DFT results

According to HSE06 hybrid DFT, Tl2PtI6 in P2_1/c has a calculated smallest direct gap of 1.42 eV.
At the r2SCAN meta-GGA level, Ca3BN3 in P6_3/m shows a net spin moment of 0.0 μ_B/atom.
According to PET-MAD, a (10-11) slab of CaRu6P4 in P-6m2 has an ETS for N2 dissociation (relaxed and evaluated with an ML potential) of 0.09 eV, a MLIP molecular adsorption energy of N2 (MLIP-relaxed structures) of -1.25 eV and a N2 dissociation final-state energy EFS (adjacent fragments, ML potential energies and geometries) of -0.86 eV.
According to r2SCAN+rVV10, Hg2BeF6 in C2/c has a net spin moment of 0.0 μ_B/atom.
At the r2SCAN meta-GGA level, Nb3Re in Fm-3m shows a density of 11.41 g/cm^3, a decomposition energy (negative if stable) of 5 meV per atom, a cohesive energy per atom of 6.94 eV per atom and a N(EF) of 0.65 per eV per atom.
At the r2SCAN+rVV10 level, a (1 3 0) slab of BaMg2Pt in Cmcm shows an electron work function of 3.0 eV.
According to r2SCAN+rVV10, RaAgAs in P4/nmm has a density of 7.92 g/cm^3, a cohesive energy per atom of 3.35 eV per atom and a N(EF) of 0.017 per eV per atom.
According to band alignment in G0W0 (on r2SCAN's bands), the (0001) surface of Ga2SeS in P-3m1 has an ionization energy (G0W0) of 6.50 eV and an E_vac − E_CBM (G0W0, most stable face) of 3.90 eV.
According to DFT (PBE), ThPo in Pm-3m has a density of 11.90 g/cm^3, a cohesive energy per atom of 5.10 eV per atom and a N(EF) of 0.51 per eV per atom.
At the DFT code (PBEsol) level, Si: silicon with 1 As added and 3 Si removed, in charge state −1, structure 64e0c0 shows an energy referenced to the starting point of -0.57 eV.
At the DD-RSH-CAM with spin-orbit coupling level, PbMgI4 in P2/m shows a calculated energy gap of 3.3 eV.
According to r2SCAN meta-GGA, RhIr6Al in Fm-3m has a calculated energy gap of 0.0 eV.
At the HSE (33% exact exchange) defect and phase energies in mass action level, Li-doped MgTe (10^17.62 cm⁻³) grown at 1000 °C with an anion share of 0.95 shows a log10 dopant solubility [cm^-3] of 21.20 and a μ − μ_sat of -0.745 eV.
At the r2SCAN+rVV10 level, Ca2BiI in P63/mmc shows a formation energy from the elements of -1.4 eV per atom.
According to r2SCAN meta-GGA, a (1 0 1) slab of AgS2 in Pnnm has a surface energy per unit area of 0.3 J m-2.
According to VASP (PBE) and PyCCE, the ClV⁺ center in 3C-SiC with 3.32% ¹³C and 0.5% ²⁹Si under (0, 0, +1)% strain has an isotropic part of the ¹³C hyperfine tensor at C1 of 36.1 MHz, an average number of nuclear-spin memories per center of 0.422 and a Ramsey dephasing time of 1.70 µs.
According to r2SCAN meta-GGA, NaBaSb in P4/nmm has an atomic volume of 36 Å^3/atom.
At the PET-MAD (on structures that it relaxed, not DFT) level, a (0 0 1) slab of KSrRu4P4 in Cmmm shows a dissociative adsorption barrier of gas-phase N2 (MLIP, on MLIP-relaxed structures) of 1.03 eV and a ΔE‡(N2* dissociation, MLIP//MLIP) of 1.75 eV.
According to r2SCAN+rVV10, NbIO6 in P-42_1m has an atomic volume of 12 Å^3/atom.
At the DFT (PBE) level, Au2Be in I4/mcm shows a density of 15.17 g/cm^3, a decomposition energy (negative if stable) of 12 meV per atom, a cohesive energy per atom of 3.40 eV per atom and a N(EF) of 0.18 per eV per atom.
At the VASP (PBEsol) level, CuGaS2 with a CuAlS2 content of 40% and nitrogen doping of 10^17.2 cm⁻³, for a growth temperature of 850 °C, an anion share of 1 and a copper share of 1 shows a base-10 logarithm of the compensating charge per cubic centimeter of 17.18 and a μ − μ_sat of 0.739 eV.
At the HSE (33% exact exchange) with charged-cell correction level, a crystal of GeO2 with aluminum doping of 10^15.6 per cm³, thermally annealed at 650 °C following 1100 °C growth at anion share 1 under hydrogen at 10^0 bar (remark: hydrogen from H2 or its compound with the anion, whichever gives it the lower chemical potential) shows an acceptor energy level of 0.692 eV.
At the r2SCAN+rVV10 level, a (0 1 0) slab of K3HfBeP3 in Pmn2_1 shows an electron work function of 1.6 eV.
At the r2SCAN+rVV10 level, the (100) surface of PtGeS in Pca21 shows a surface energy per unit area of 1.5 J m-2.